ωB97X-D3(BJ) run on gas-phase oxidative addition Rh(EtCp)(CO) + PH3 → RhH(EtCp)(PH2)(CO) finished: Rh Hirshfeld charge (product) = 0.27 e